Calculated properties

Formula	Symmetry	Case	lab value	Functional	Remark	IP [eV]
Sr3Ga3SbSi2O14 (10-10)	P321, No. 150	-	-	r2SCAN	-	6.1
NaYI4 (100)	P2/m, No. 10	-	-	r2SCAN	-	6.7
Ga2Sn2O7 (11-2)	C2/c, No. 15	-	-	r2SCAN	-	7.5
RbGe3As3	Pnma	(001) surface	-	r2SCAN	-	3.0
CdSb-type ZnSb (001)	-	-	-	r²SCAN+rVV10	-	4.7
KNiIO6 (11-22)	P312, No. 149	NSP calculation	-	r²SCAN+U	-	5.5
Sr2Cu2ThS5 (10-1)	C2/m, No. 12	-	-	r2SCAN	-	5.1
Ra2ZrS4 (001)	Pnma, No. 62	-	-	r2SCAN	-	4.9
Lu2Zr2O7 (111)	C2/m, No. 12	-	-	r²SCAN+rVV10	-	6.4
Ba8La15TiO32	C2/m	(20-1) surface	-	r2SCAN	-	2.2
LiBa4Mo2N7	P2/c	(110) surface	-	r2SCAN	-	2.7
NaTmTe2	R-3m	(10-14) surface	-	r²SCAN+rVV10	4f levels left out	5.0
BaPb(BO3)2 (10-14)	R-3, No. 148	-	-	r2SCAN	-	6.0
Wadsley–Roth Nb9VO25 (100)	-	-	-	r2SCAN	-	7.5
Hf3N4	Cmcm	(001) surface	-	r2SCAN	-	5.6
AlGePo (0001)	R-3m, No. 166	-	-	r²SCAN+D4	-	4.7
NaNdO2 (001)	I41/amd, No. 141	-	-	r2SCAN	4f levels left out	3.8
CuZnGaS3	I-42d	(110) surface	-	r2SCAN	-	5.6
Cu5Cr2O10 (001)	P-1, No. 2	-	-	r²SCAN+U+rVV10	-	6.5
ilmenite-type MgGeO3 (0001)	-	-	-	r²SCAN+U	-	5.8
wurtzite CdTe (10-10)	-	-	CdTe (F-43m): ionisation energy 5.8 eV	r²SCAN+rVV10	-	5.5
Bi2SeS2	Pnma	(100) surface	-	r²SCAN+rVV10	-	5.6
TiVO4	C2221	(101) surface	-	r²SCAN+U+rVV10	-	5.1
LiNiSbO4	Imma	(101) surface	-	r2SCAN	-	4.2